First-principles data

crystal	case	functional	remark	log10 of the uptake rate on W(110) over that on Si3N4 (150 °C)	log10 of the uptake rate on W(110) over that on Si3N4 (250 °C)	log10 of the uptake rate on W(110) over that on Si3N4 (350 °C)
bare W(110) versus amorphous Si3N4 with 4.3 NH2 and 4.3 NH per nm²	initial uptake of trichloro(cyclopentadienyl)hafnium after the inhibitor aniline (100 Pa; a layer with a one-molecule gap in each cell wherever it stays), precursor at 10 Pa	transition-state theory on r2SCAN+rVV10 (no better than guessing on published processes)	this method missed its lab check on sticking probabilities; first steps on ideal surfaces, not a film's selectivity; one patch of a glass that a learned potential made; the slab has a lower form; this approach missed its lab check on selectivity; uptake on W(110) may be too high	0.8	1.7	2.5